First-principles data

With r2SCAN+rVV10, we obtain for a film of Fm-3m LaBi (100) on P6$_3$mc CdBr$_2$ (0001) [4H polytype] (remark: this method failed a lab check: work of separation) a work of separation W$_{sep}$ of 0.256 J/m2. Calculations on P2$_1$2$_1$2$_1$ Ag$_2$SiO$_3$ (011) contacted by P6$_3$/mmc Ti (10-10) with r2SCAN+rVV10 with HSE06 band edges (remark: this method failed a lab check: a barrier's change between two metals on one substrate) yield an electron barrier height of 0.384 eV and a hole barrier height of 1.64 eV. Calculations on a R-3 ZnPdF$_6$ (01-12)/Pbca HfO$_2$ (010) junction with r2SCAN+rVV10 with HSE06 band edges yield a valence band offset (ZnPdF$_6$ relative to HfO$_2$) of -1.39 eV and a conduction band offset (ZnPdF$_6$ relative to HfO$_2$) of -3.50 eV. Calculations on a Pbcn CaB$_2$O$_4$ (101)/Fm-3m BaS (100) junction with r2SCAN+rVV10 with HSE06 band edges yield a valence band offset (CaB$_2$O$_4$ relative to BaS) of -2.67 eV and a conduction band offset (CaB$_2$O$_4$ relative to BaS) of 1.49 eV. Calculations on amorphous SiO$_2$/HfO$_2$ with a mixed-oxide dipole layer (50% Be, 50% W) with r²SCAN (remark: a learned potential made the glass) yield a Vth change of 0.001 V, a thickness added by the inserted layer of 2.77 Å and an energy per cation relative to the crystalline oxide of 0.319 eV. Calculations on a film of Fm-3m SrS (100) on P2$_1$/m ZrSe$_3$ (001) with r2SCAN+rVV10 yield a work of separation W$_{sep}$ of 0.319 J/m2, a shortest nearest-neighbour distance across the interface of 3.43 Å and a dipole-induced potential shift at the interface of -0.363 eV. With r2SCAN+rVV10 with HSE06 band edges, we obtain for PtSe2 on MoS2 (remark: this method failed a lab check: barrier for holes) a valence band offset (MoS$_2$ relative to PtSe$_2$) of -0.359 eV. With r²SCAN, we obtain for Zr$_9$O$_{10}$ [Amm2, #38] a bulk modulus B of 212 GPa. Calculations on the W$_2$Ta$_3$SiB$_2$ (112) surface [I4cm, #108] with r²SCAN yield a γ$_{surf}$ of 3.12 J/m2. With r²SCAN, we obtain for Sn$_2$HgHf$_9$ [P4$_2$/mmc, #131] a formation energy of -0.19 eV atom⁻¹. With r²SCAN, we obtain for inverse spinel magnesium orthostannate [Imma, #74] a calculated bandgap energy of 3.46 eV. With r2SCAN+rVV10, we obtain for the (2-1-12) surface of SrNiTeO6 [P312] a semilocal IP of 6.57 eV and a χ (semilocal DFT) of 4.85 eV.